DFT results

Formula  Symmetry  Theory  Remark  Magnetic moment [μ_B/atom]
Ni3IrO5  Pm  r²SCAN+U  -  0.02
monoclinic Sc3C4  C2/m  DFT-r2SCAN  -  0.00
Sr3Sc3Sb4  P21/m  DFT-r2SCAN  the magnetic order is undecided  0.00
Cu3NiO5  C2/c  DFT-HSE06  -  0.11